{"formula": "Sr4SiI4", "sg": "No. 12", "xc": "r2SCAN+rVV10 with independent particles and r2SCAN+rVV10's gap, where absorption reaches 1 per μm", "remark": "by direct transitions alone, 0.14 eV above the indirect gap", "E(α = 1 μm⁻¹) [eV]": 0.78}